compound; case; method; remark; result
β-Si3N4(0001) slab terminated by 6.0 NH2 and 6.0 NH per square nanometer of surface; "Si atom (in C3H7Cl2Si; bonded to C and 2 Cl, and to N of the surface) of the adsorbed product of the step N-H* + Si(nPr)Cl3 → N-Si(nPr)Cl2* + HCl, adsorbed at a surface density of 0.67 × 10¹⁴ per cm²"; HSE06 ΔSCF on r2SCAN+rVV10 geometries; "not checked against measurements; the product may have lower forms"; core-level Si 2p3/2 binding-energy shift (relative to Si bonded to C and 3 Cl in gaseous Si(nPr)Cl3) -2.58 eV
gaseous AlMe3; name: trimethylaluminium (TMA); B2GP-PLYP-D3(BJ)//ωB97X-D3(BJ); -; "IE_v 9.75 eV; adiabatic ionization energy (AIE) 8.84 eV"
Ir(PF3)4* → Ir(PF3)3* + PF3* reaction on silicon-terminated IrSi(011) (axes b < a < c); -; r2SCAN+rVV10//rev-vdW-DF2; the same calculation in rev-vdW-DF2 missed its lab check; ETS − EIS, with the adsorbed reactant as initial state 0.12 eV
CCCHCH(O)O* dissociation into CHCC* and HCOO* on W(110); -; r2SCAN+rVV10//rev-vdW-DF2; the same calculation in rev-vdW-DF2 missed its lab check; ETS − EIS, with the adsorbed reactant as initial state 1.44 eV